Relaxed structures from a DFT study of interstitial C at the threading screw (c-type) dislocation in AlN (P63mc)

They can include metastable forms and reference structures, such as a clean host or a free molecule. Learned potentials proposed many of the starting structures, and made any amorphous part.

The defect in the dipole's cell (Al336CN336, charge -1, net moment 1 μB), relaxed in r2SCAN:
673
Lattice="17.0646 -18.8737 2.4891 20.2065 18.8737 -2.4891 0 0 9.9566" pbc="T T T"
N 26.647 11.674 -1.416
N 15.844 14.349 -1.356
N 17.378 11.68 -1.346
N 20.461 11.695 -1.215
N 23.555 11.693 -1.239
N 18.918 14.409 -1.131
N 22.015 14.403 -1.067
Al 14.229 9.905 -1.028
Al 26.672 9.869 -0.868
Al 15.795 7.232 -0.82
Al 17.348 9.894 -0.772
Al 15.795 12.563 -0.85
N 20.466 17.111 -0.832
Al 25.107 7.188 -0.728
Al 20.45 9.892 -0.655
Al 23.558 9.888 -0.687
Al 25.122 12.573 -0.679
Al 18.892 7.196 -0.639
Al 21.999 7.193 -0.607
Al 18.899 12.592 -0.642
Al 22.009 12.586 -0.584
Al 17.34 15.288 -0.564
Al 17.336 4.509 -0.543
Al 23.551 4.497 -0.484
Al 20.439 4.5 -0.444
Al 20.457 15.281 -0.418
Al 18.888 1.811 -0.21
Al 21.992 1.806 -0.188
N 31.298 1.756 -0.168
N 4.923 4.513 -0.119
Al 1.818 0.885 0.061
Al 4.908 0.884 0.075
Al 35.99 0.879 0.083
N 7.984 4.624 0.092
Al 14.113 -0.924 0.209
Al 23.52 -0.879 0.158
Al 32.886 0.845 0.156
Al 7.946 0.929 0.244
N 9.335 2.084 0.171
N 32.831 4.486 0.169
N 28.035 -1.947 0.267
C 30.065 1.148 0.313
Al 26.571 -0.89 0.358
N 9.598 7.219 0.403
Al 15.766 -3.583 0.503
Al 6.461 3.601 0.472
N 11.155 9.904 0.546
N 11.069 -4.512 0.602
Al 25.084 -3.574 0.563
N 11.157 4.515 0.59
N 29.793 -4.48 0.66
Al 29.775 -1.2 0.671
Al 11.06 1.5 0.674
N 29.683 4.436 0.679
Al 12.665 -3.537 0.829
Al 7.982 6.359 0.806
N 12.707 7.215 0.762
Al 26.618 -6.299 0.905
Al 31.323 3.523 0.869
Al 9.449 3.78 0.88
N 28.185 7.171 0.892
N 14.257 9.907 0.874
Al 28.125 -3.658 0.972
N 31.524 -1.895 1.027
N 12.865 1.968 1.043
N 26.636 9.867 1.032
N 15.811 12.604 1.044
N 7.983 -4.495 1.054
N 14.273 4.56 1.104
N 15.81 7.217 1.08
N 17.36 9.904 1.127
Al 11.132 -6.298 1.18
N 9.566 -1.744 1.219
N 26.573 4.505 1.164
Al 11.117 6.316 1.169
N 25.066 7.195 1.167
N 20.447 9.899 1.245
N 23.538 9.898 1.213
N 25.097 12.591 1.224
Al 9.573 -9.007 1.321
Al 29.743 -6.268 1.26
N 4.909 -4.48 1.339
Al 29.773 6.235 1.276
N 18.892 7.187 1.26
N 21.982 7.189 1.295
Al 12.671 9.012 1.317
N 18.908 12.612 1.257
N 22.001 12.604 1.315
N 17.361 15.325 1.326
N 17.332 4.478 1.356
N 23.512 4.482 1.418
Al 9.568 -3.626 1.509
N 6.438 -1.779 1.52
N 20.422 4.478 1.457
Al 28.223 8.961 1.472
Al 14.222 11.704 1.459
N 20.459 15.307 1.48
Al 8.02 -6.311 1.551
Al 31.317 -3.616 1.573
N 34.423 -1.732 1.564
N 15.754 1.75 1.593
N 24.965 1.768 1.632
N 27.868 1.782 1.589
Al 12.697 3.688 1.563
Al 14.231 6.353 1.579
Al 15.783 9.016 1.618
N 3.362 -1.771 1.65
N 18.856 1.77 1.691
N 21.94 1.772 1.714
Al 28.118 3.626 1.694
Al 26.64 6.303 1.664
Al 25.099 8.984 1.728
Al 26.656 11.642 1.666
Al 17.338 11.698 1.73
Al 15.77 14.401 1.686
Al 17.326 6.302 1.821
Al 18.889 8.994 1.799
Al 21.995 8.992 1.84
Al 23.554 11.684 1.839
Al 6.474 -3.614 1.91
Al 15.762 3.61 1.926
Al 20.434 6.296 1.927
Al 23.54 6.296 1.884
Al 20.445 11.692 1.86
Al 18.884 14.394 1.944
N 17.291 -0.931 2.007
N 20.409 -0.924 2.009
N 1.814 0.927 1.962
N 4.912 0.93 1.981
N 35.971 0.94 1.977
Al 25.072 3.599 2.008
Al 22.004 14.381 2.01
Al 3.364 -3.602 2.061
N 14.086 -0.978 2.129
N 23.511 -0.932 2.064
N 7.95 0.939 2.108
N 32.782 1.004 2.071
Al 18.869 3.603 2.094
Al 21.973 3.601 2.119
Al 7.891 -0.889 2.217
N 26.564 -0.948 2.231
Al 32.794 -0.912 2.179
Al 10.679 -0.727 2.198
Al 29.311 0.74 2.178
Al 14.123 0.948 2.198
Al 20.445 17.073 2.241
N 18.881 -14.371 2.311
N 18.865 -3.612 2.276
N 21.978 -3.613 2.304
Al 1.808 -0.908 2.349
Al 4.901 -0.911 2.322
Al 35.965 -0.901 2.327
N 15.757 -14.372 2.391
N 15.747 -3.621 2.399
Al 17.3 0.91 2.353
Al 20.403 0.91 2.398
Al 23.474 0.909 2.413
Al 26.42 0.879 2.379
N 10.969 0.991 2.429
N 6.479 3.624 2.378
N 17.321 -11.687 2.501
N 20.432 -11.674 2.478
N 18.875 -8.988 2.52
N 17.316 -6.301 2.498
N 20.427 -6.293 2.452
N 25.087 -3.62 2.466
N 23.527 -11.637 2.603
N 15.766 -9.006 2.629
N 21.982 -8.972 2.558
N 23.542 -6.296 2.554
N 29.672 -1.022 2.605
N 14.201 -11.687 2.677
N 25.101 -8.982 2.742
N 14.206 -6.347 2.694
N 12.637 -3.688 2.734
Al 15.735 -1.77 2.74
Al 18.86 -1.782 2.685
Al 21.967 -1.783 2.716
Al 3.363 1.784 2.655
Al 34.406 1.777 2.723
N 9.555 3.699 2.739
N 31.302 3.696 2.749
N 8.027 6.333 2.706
Al 17.329 -15.293 2.845
Al 20.43 -15.292 2.838
N 26.649 -6.308 2.804
N 28.182 -3.665 2.845
Al 6.441 1.788 2.764
N 12.64 -9.006 2.883
Al 20.425 -4.476 2.932
Al 25.058 -1.788 2.863
Al 14.224 -15.302 2.997
Al 18.882 -12.595 3.02
N 11.07 -11.704 2.989
Al 17.325 -4.481 2.978
Al 23.527 -4.478 3.03
Al 9.494 1.853 3.039
Al 4.914 4.49 2.956
Al 15.779 -12.6 3.115
Al 21.976 -12.58 3.073
Al 17.336 -9.9 3.139
Al 20.43 -9.883 3.107
Al 18.881 -7.184 3.077
Al 21.977 -7.171 3.111
N 11.085 -6.313 3.081
N 11.158 6.286 3.07
Al 23.519 -9.859 3.226
N 9.534 -9.004 3.219
Al 15.79 -7.211 3.196
N 29.778 -6.271 3.162
Al 14.241 -4.546 3.182
Al 28.169 -1.818 3.183
Al 7.98 4.53 3.223
Al 32.9 4.527 3.224
N 29.739 6.292 3.178
N 12.708 8.982 3.218
Al 14.23 -9.902 3.318
Al 25.075 -7.181 3.291
Al 26.608 -4.499 3.309
Al 12.727 -1.965 3.323
Al 31.354 1.95 3.289
Al 12.671 -12.605 3.359
N 9.428 -3.731 3.379
N 28.192 8.979 3.373
N 14.266 11.68 3.359
Al 26.635 -9.862 3.478
Al 12.678 -7.216 3.477
N 7.961 -6.338 3.452
N 31.31 -3.528 3.469
N 12.666 3.526 3.461
N 28.063 3.787 3.538
N 14.245 6.278 3.474
Al 9.567 7.206 3.474
N 15.807 8.982 3.517
Al 11.12 -9.92 3.62
Al 28.188 -7.169 3.587
N 26.592 6.343 3.564
N 25.076 8.999 3.628
Al 11.124 9.904 3.627
N 17.376 11.677 3.626
N 26.639 11.663 3.567
N 15.861 14.363 3.569
Al 11.102 -4.525 3.667
Al 29.714 -4.477 3.75
Al 11.073 4.506 3.688
N 17.342 6.272 3.72
N 18.905 8.977 3.698
N 21.994 8.986 3.741
N 23.551 11.7 3.74
Al 9.568 -7.224 3.838
N 6.436 -3.58 3.82
N 10.967 -1.377 3.799
N 29.611 1.417 3.794
N 15.778 3.565 3.817
Al 29.753 4.504 3.765
N 20.436 6.276 3.827
N 23.524 6.282 3.786
N 20.461 11.692 3.761
N 18.923 14.398 3.846
N 25.059 3.58 3.917
Al 12.661 7.203 3.852
N 22.018 14.404 3.911
N 3.348 -3.573 3.961
N 18.874 3.575 3.992
N 21.967 3.575 4.019
Al 28.216 7.186 3.96
Al 14.226 9.896 3.954
N 7.912 -0.87 4.064
N 32.798 -0.826 4.078
N 14.116 0.866 4.113
Al 26.663 9.867 4.114
Al 15.799 12.574 4.11
N 20.481 17.106 4.142
Al 7.971 -4.603 4.169
Al 9.292 -2.062 4.201
Al 31.084 -1.727 4.166
N 1.805 -0.877 4.248
N 4.891 -0.877 4.222
N 35.965 -0.868 4.22
N 17.296 0.877 4.246
N 26.503 0.85 4.219
Al 27.923 2.038 4.231
Al 14.192 4.495 4.158
Al 15.772 7.199 4.158
Al 17.34 9.886 4.203
N 20.408 0.881 4.297
N 23.493 0.88 4.314
Al 12.452 1.771 4.274
Al 26.591 4.603 4.291
Al 18.88 7.191 4.337
Al 25.081 7.222 4.254
Al 20.444 9.89 4.322
Al 23.549 9.898 4.293
Al 18.899 12.584 4.334
Al 25.121 12.578 4.3
Al 4.905 -4.507 4.417
Al 17.306 4.498 4.432
Al 21.987 7.196 4.373
Al 22.007 12.588 4.394
Al 17.351 15.269 4.412
Al 20.423 4.5 4.533
Al 23.528 4.502 4.492
N 15.801 -1.826 4.635
N 18.887 -1.811 4.584
N 21.999 -1.809 4.616
Al 34.35 -1.785 4.6
N 3.399 1.813 4.554
Al 15.698 1.805 4.612
N 34.495 1.842 4.61
Al 20.462 15.278 4.556
N 17.327 -15.255 4.744
N 20.437 -15.259 4.738
Al 3.353 -1.808 4.734
Al 6.439 -1.812 4.656
N 6.531 1.812 4.666
N 20.44 -4.496 4.833
N 25.137 -1.811 4.763
Al 18.849 1.809 4.762
Al 21.959 1.811 4.801
Al 25.049 1.81 4.776
N 14.211 -15.242 4.889
N 18.886 -12.574 4.92
N 17.33 -4.507 4.877
N 23.562 -4.495 4.933
N 9.71 1.86 4.897
N 4.95 4.504 4.859
N 15.771 -12.57 5.014
N 21.993 -12.565 4.975
N 17.335 -9.894 5.039
N 20.441 -9.878 5.009
N 18.886 -7.192 4.978
N 21.997 -7.181 5.012
Al 1.837 0.886 5.039
Al 17.325 -17.087 5.143
N 23.547 -9.867 5.126
N 15.79 -7.229 5.094
N 14.267 -4.62 5.078
N 28.339 -1.825 5.083
Al 17.343 -0.882 5.08
Al 20.439 -0.882 5.087
Al 23.555 -0.88 5.145
Al 4.947 0.881 5.064
Al 36.019 0.889 5.051
N 31.621 2.122 5.103
N 8.064 4.522 5.114
N 32.929 4.633 5.118
N 12.66 -12.54 5.248
N 14.215 -9.88 5.216
N 25.112 -7.191 5.19
N 26.682 -4.507 5.203
N 12.912 -2.08 5.157
Al 14.302 -0.928 5.235
Al 8.139 0.923 5.173
Al 32.981 0.945 5.189
Al 26.736 -0.89 5.293
Al 18.883 -14.392 5.389
N 26.669 -9.879 5.377
N 12.651 -7.214 5.379
Al 18.888 -3.577 5.355
Al 21.993 -3.574 5.383
N 9.612 7.206 5.372
Al 15.782 -14.394 5.472
N 11.094 -9.897 5.52
N 28.233 -7.192 5.488
Al 20.437 -6.273 5.531
Al 15.791 -3.598 5.465
Al 6.486 3.584 5.467
N 11.158 9.896 5.526
Al 17.339 -11.696 5.58
Al 20.432 -11.683 5.556
Al 18.887 -8.984 5.597
Al 21.981 -8.968 5.639
Al 17.341 -6.287 5.572
Al 23.54 -6.269 5.636
N 11.091 -4.512 5.567
N 29.807 -4.506 5.646
Al 25.103 -3.569 5.556
Al 29.883 1.487 5.591
N 11.179 4.509 5.581
Al 14.239 -11.681 5.75
Al 23.518 -11.661 5.691
Al 15.798 -9.007 5.708
N 9.54 -7.211 5.738
Al 11.184 -1.503 5.653
N 29.752 4.507 5.66
N 12.704 7.2 5.748
Al 25.085 -8.973 5.821
Al 14.268 -6.355 5.786
Al 9.584 3.533 5.802
Al 8.023 6.303 5.777
Al 26.643 -6.276 5.88
Al 12.799 -3.778 5.864
Al 28.208 -3.53 5.902
Al 31.461 3.768 5.894
N 28.188 7.197 5.863
N 14.26 9.89 5.852
Al 12.679 -9.006 5.96
N 9.378 -1.968 6.014
N 14.262 4.491 6.041
N 26.646 9.893 6.014
N 15.854 12.539 6.011
Al 11.126 -11.694 6.071
Al 11.131 -6.313 6.145
N 7.971 -4.559 6.073
N 31.389 -1.814 6.119
N 28.057 1.939 6.071
N 15.806 7.193 6.053
N 17.37 9.875 6.102
N 12.678 1.74 6.21
N 26.599 4.55 6.186
Al 11.115 6.295 6.159
N 18.897 7.179 6.238
N 25.074 7.21 6.154
N 20.454 9.892 6.224
N 23.543 9.904 6.193
N 18.924 12.595 6.236
N 25.11 12.604 6.2
Al 9.575 -9.006 6.296
Al 29.741 -6.274 6.256
N 4.908 -4.473 6.317
N 17.336 4.479 6.335
Al 29.78 6.283 6.256
N 21.988 7.186 6.273
Al 12.674 9 6.296
N 22.012 12.604 6.294
N 17.399 15.293 6.323
N 20.435 4.474 6.435
N 23.53 4.476 6.393
Al 14.237 11.687 6.429
Al 9.547 -3.688 6.536
Al 31.337 -3.637 6.498
N 34.464 -1.776 6.5
N 15.808 1.778 6.516
Al 12.677 3.623 6.496
Al 14.226 6.308 6.533
Al 28.229 8.982 6.451
N 20.482 15.303 6.457
Al 8.014 -6.35 6.553
N 3.379 -1.767 6.635
N 6.487 -1.749 6.552
Al 28.177 3.637 6.623
Al 15.784 8.997 6.591
Al 26.679 11.678 6.644
N 18.884 1.773 6.663
N 21.988 1.772 6.699
N 25.112 1.76 6.666
Al 26.654 6.333 6.665
Al 25.107 9 6.71
Al 17.364 11.659 6.711
Al 15.854 14.289 6.699
Al 17.33 6.3 6.799
Al 18.898 8.982 6.778
Al 22.003 8.991 6.819
Al 20.46 11.684 6.84
Al 23.567 11.69 6.817
Al 6.481 -3.608 6.889
N 1.848 0.927 6.939
Al 15.77 3.614 6.904
Al 20.441 6.293 6.906
Al 23.55 6.295 6.861
Al 18.921 14.375 6.925
N 17.359 -17.054 7.039
Al 3.369 -3.599 7.043
N 17.339 -0.929 6.986
N 20.442 -0.922 6.987
N 23.563 -0.926 7.038
Al 30.091 -0.903 6.965
N 4.96 0.932 6.959
N 33.038 0.938 7.045
N 36.037 0.933 6.953
Al 25.105 3.608 6.995
Al 22.025 14.38 6.988
N 14.296 -0.942 7.1
Al 32.955 -0.895 7.143
N 8.163 0.977 7.093
Al 18.88 3.604 7.069
Al 21.992 3.602 7.102
Al 8.118 -0.947 7.162
N 26.76 -0.945 7.208
Al 11.576 0.711 7.188
N 30.129 0.806 7.185
Al 14.36 0.886 7.212
Al 20.484 17.069 7.223
N 18.897 -14.37 7.29
N 18.883 -3.61 7.256
N 21.996 -3.607 7.282
Al 1.825 -0.908 7.326
Al 4.94 -0.909 7.305
Al 35.992 -0.908 7.295
Al 17.346 0.913 7.327
Al 26.789 0.976 7.285
N 15.786 -14.358 7.371
N 20.437 -6.293 7.431
N 15.772 -3.622 7.371
N 11.27 -1.005 7.417
Al 20.439 0.912 7.375
Al 23.561 0.914 7.385
N 6.502 3.621 7.362
N 17.334 -11.68 7.48
N 20.445 -11.678 7.457
N 18.884 -8.987 7.498
N 21.994 -8.979 7.538
N 17.328 -6.301 7.474
N 23.552 -6.291 7.535
N 25.115 -3.604 7.451
N 23.553 -11.668 7.587
N 15.779 -8.991 7.608
Al 3.394 1.785 7.629
N 14.231 -11.64 7.651
N 25.107 -8.989 7.719
N 14.224 -6.33 7.687
N 12.694 -3.702 7.723
Al 18.892 -1.78 7.667
Al 22.001 -1.775 7.691
Al 6.516 1.771 7.699
Al 34.508 1.784 7.724
N 9.613 3.685 7.707
N 8.041 6.344 7.668
Al 17.345 -15.291 7.824
Al 20.447 -15.293 7.816
N 26.659 -6.32 7.774
N 28.219 -3.672 7.801
Al 15.809 -1.786 7.761
Al 25.136 -1.748 7.797
N 31.346 3.638 7.758
N 12.648 -8.987 7.861
Al 20.439 -4.475 7.911
Al 31.448 1.753 7.877
Al 4.927 4.484 7.938
Al 14.245 -15.277 7.958
Al 18.891 -12.594 7.998
N 11.09 -11.667 7.977
N 11.09 -6.285 8.047
Al 17.34 -4.484 7.953
Al 23.545 -4.466 8.009
Al 12.754 -1.857 8.028
Al 15.791 -12.586 8.09
Al 21.989 -12.59 8.055
Al 17.343 -9.895 8.119
Al 20.438 -9.885 8.086
Al 18.89 -7.183 8.056
Al 21.986 -7.173 8.089
N 11.162 6.31 8.06
Al 23.531 -9.877 8.204
N 9.539 -8.978 8.198
Al 15.803 -7.202 8.183
N 29.785 -6.287 8.156
Al 14.271 -4.528 8.209
Al 8.009 4.545 8.152
Al 32.912 4.49 8.232
N 29.733 6.243 8.159
N 12.71 8.997 8.196
Al 12.715 -12.528 8.349
Al 14.244 -9.874 8.299
Al 25.082 -7.187 8.265
Al 26.629 -4.514 8.256
Al 9.525 1.964 8.295
N 14.268 11.687 8.33
N 8.001 -6.278 8.449
N 31.473 -3.743 8.38
N 9.58 -3.529 8.434
Al 28.155 -1.928 8.383
N 12.818 3.728 8.365
N 14.285 6.335 8.434
N 28.196 8.963 8.352
Al 26.638 -9.875 8.454
Al 12.683 -7.2 8.451
N 28.159 3.49 8.535
Al 9.568 7.212 8.457
N 15.817 9.002 8.492
Al 11.125 -9.892 8.602
Al 28.192 -7.176 8.572
Al 11.145 4.524 8.648
N 26.634 6.276 8.558
N 25.091 8.982 8.607
Al 11.123 9.907 8.604
Al 11.174 -4.506 8.665
Al 29.778 -4.473 8.714
N 29.926 -1.441 8.671
Al 29.779 4.429 8.731
N 17.354 6.283 8.702
N 18.911 8.98 8.679
N 22 8.984 8.719
Al 9.585 -7.2 8.829
N 6.468 -3.564 8.78
N 11.282 1.369 8.782
N 15.809 3.579 8.814
N 20.446 6.276 8.805
N 23.536 6.274 8.76
Al 12.678 7.221 8.818
N 3.37 -3.572 8.941
N 25.072 3.568 8.886
N 32.993 -0.875 9.008
N 18.894 3.576 8.968
N 21.985 3.575 9
Al 28.229 7.166 8.951
Al 8.052 -4.494 9.128
N 8.129 -0.866 9.077
N 14.336 0.867 9.058
Al 31.573 -2.045 9.158
Al 9.793 -1.77 9.235
N 1.835 -0.877 9.226
N 4.949 -0.875 9.198
N 36.017 -0.874 9.196
N 17.354 0.878 9.226
N 26.687 0.865 9.215
Al 12.956 2.06 9.188
Al 26.67 4.481 9.232
Al 14.273 4.602 9.157
N 20.435 0.88 9.272
N 23.535 0.873 9.273
Al 4.937 -4.495 9.392
N 3.369 1.815 9.528
Al 6.546 -1.804 9.572
N 18.859 -1.809 9.567
N 21.975 -1.809 9.59
Al 34.457 -1.811 9.619
N 6.45 1.828 9.595
Al 28.265 1.771 9.62
N 34.419 1.814 9.626
N 17.342 -15.255 9.725
N 20.452 -15.258 9.715
Al 3.392 -1.806 9.705
N 15.723 -1.811 9.662
N 25.074 -1.813 9.696
Al 15.806 1.811 9.654
Al 25.12 1.799 9.688
N 20.427 -4.494 9.811
N 14.234 -15.247 9.863
N 18.888 -12.571 9.898
N 17.305 -4.5 9.856
N 23.546 -4.497 9.909
N 12.543 -1.862 9.886
N 15.773 -12.566 9.991
N 21.998 -12.569 9.955
N 17.327 -9.884 10.019
N 20.437 -9.878 9.987
N 18.875 -7.188 9.957
N 21.989 -7.182 9.988
Al 17.362 -17.088 10.122
N 23.543 -9.869 10.101
N 15.764 -7.201 10.08
N 14.187 -4.522 10.1
Al 17.305 -0.88 10.069
Al 20.42 -0.882 10.064
N 12.664 -12.565 10.249
N 14.209 -9.881 10.199
N 25.097 -7.203 10.165
N 26.639 -4.554 10.157
N 12.636 -7.208 10.35
Al 18.872 -3.577 10.333
Al 15.792 -14.388 10.444
Al 18.893 -14.39 10.367
N 26.667 -9.875 10.356
Al 21.98 -3.574 10.36
Al 20.434 -11.683 10.534
N 11.088 -9.907 10.502
N 28.224 -7.189 10.473
Al 20.429 -6.272 10.508
Al 17.338 -11.691 10.557
Al 18.883 -8.981 10.576
Al 21.978 -8.969 10.614
Al 17.329 -6.28 10.555
Al 23.532 -6.272 10.61
Al 14.24 -11.685 10.736
Al 23.523 -11.662 10.66
Al 15.786 -8.992 10.689
N 9.543 -7.207 10.726
Al 25.078 -8.978 10.798
Al 14.226 -6.303 10.759
Al 12.673 -9.002 10.939
Al 11.118 -11.713 11.048
N 17.331 -17.058 12.023
